## the gas-phase reaction Co(EtCp)2 + NH3 → Co(EtCp)(NH2) + EtCpH
r2SCAN-D4//PBE0-D3(BJ) results
remark: not checked against measurements; a ground state's spin is unsure
reaction enthalpy at 298 K: 162.0 kJ/mol

## gas-phase reaction CH3CHNH → CH2CHNH + H
r2SCAN+rVV10//PBE0-D3(BJ) results
remark: not checked against measurements
reaction enthalpy at 298 K: 359.1 kJ/mol

## gas-phase oxidative addition RhCp(CO) + Si2H6 → Rh(SiH3)2Cp(CO)
PW6B95-D3(BJ)//ωB97X-D3(BJ) results
remark: the same calculation in ωB97M-V missed its lab check on transition metals' reaction enthalpies
reaction enthalpy at 298 K: -251.9 kJ/mol

## gas-phase reaction Ru(C2H5)Cp(CO)2 + Si(NH2)4 → Ru(NHSi(NH2)3)Cp(CO)2 + C2H6, second reactant: a molecular model of an amino group; surface modeled: silicon nitride
r2SCAN-D4//ωB97X-D3(BJ) results
remark: not checked against measurements
reaction enthalpy at 298 K: 18.3 kJ/mol